Calculated properties

1. polar orthorhombic HfO2 (space group 29) with cation-site Sr at 6.25% and compensating O vacancies on 3.12% of the O sublattice, (001) film, equibiaxial strain +2%, one SQS realization, cell contents Hf30Sr2O62: r²SCAN (remark: not checked against measurements) unit-cell parameter a 5.379 Å, b lattice parameter 5.136 Å, lattice constant c 5.056 Å
2. Ga-Zn-O in the amorphous phase (Ga:Zn at. ratio 1:5), O atom (bonded to 1 Ga and 3 Zn; 3.39 Å from the defect) at an O vacancy (charge +2; the missing O was bonded to 4 Zn; nearest metals Zn at 1.9 Å, Zn at 2.4 Å, Zn at 2.7 Å, Zn at 2.8 Å and Ga at 3.1 Å): HSE06 on r2SCAN geometries (remark: such values missed their lab check; a learned potential made the glass; includes a lasting rearrangement of the glass) ¹⁷O QCC (C_Q) 2.32 MHz
3. Si–O bond cleavage in Si(OH)3-OSiH3 (a cluster model of SiO2) by H3PO4 in aqueous solution, associative attack at 1 molar etchant, with 3 more water molecules included explicitly: LC-ωPBE-D3(BJ)/SMD//B3LYP-D4 (remark: this method missed its lab check; the change with temperature is unreliable) log₁₀(k_TST/s⁻¹) per bond (80 °C, [etchant] = 1 M) 0.7, log₁₀(k_TST/s⁻¹) per bond (160 °C, [etchant] = 1 M) 1.0
4. one In dopant at a first-layer Pd lattice site of the Pd(100) slab: rev-vdW-DF2 Δz of In from the topmost clean-surface atoms (positive outward) 0.22 Å, off-site displacement of In 0.22 Å, In–Pd nearest-neighbour distance 2.79 Å, Bader charge of the indium atom 0.65 e, maximum host-atom displacement Δr_max 0.03 Å
5. bare (110) face of molybdenum, reaction Hf(NMe2)4 → C8H23HfN4* + H* (by C-H scission; Hf(NMe2)4 = tetrakis(dimethylamido)hafnium) at a full inhibitor layer of (dimethylamino)trimethylsilane (bound by SiMe3(NMe2) → SiC5H14N* + ½ H2; 2.0 per nm²), 1.54 nm² surface unit cell: r2SCAN+rVV10 (remark: not checked against measurements; an unconfirmed saddle; the inhibitors move aside, over an unknown barrier) energy of the transition state with respect to the separated reactants 0.44 eV, surface reaction barrier starting from the adsorbed state 1.07 eV, transition-state destabilization by the inhibitor (positive if raised), inhibited minus uninhibited surface at their respective best sites 3.68 eV
6. gas-phase dissociative electron attachment e⁻ + PH2(OtBu) → PH(OtBu)⁻ + H: PBE0-D3(BJ)//ωB97X-D3(BJ) (remark: not checked against measurements) thermochemical threshold at 0 K 2.38 eV
7. reaction of aqueous HCl with Ga(OH)2(H2O)-OSn(OH)3 (a model cluster for oxides of In, Ga, Zn or Sn, including IGZO and ITO) that breaks the Ga-O bond, 3 more waters included explicitly, 1 mol dm⁻³ etchant with its components already associated, metal first takes up the new ligand: r2SCAN-D4/SMD//B3LYP-D4 (remark: this method missed its lab check; the change with temperature is unreliable; the vibrations don't confirm a saddle; the metal has fewer neighbors than in many solids, so may react far more easily than its film; the metal may hold too few waters; ωB97M-V's barriers on metals are below measured ones; forms with a further bridge, which can be much lower, were left out) per-bond log10 TST rate (rate in s⁻¹) for 1 M preassociated etchant at T = 80 °C 9.9
8. single Rh adatom on clean GaN(10-10), unreacted with the surface: GGA-PBEsol (remark: the same calculation in r2SCAN+rVV10 missed its lab check) binding energy relative to the free atom (positive = bound) 3.76 eV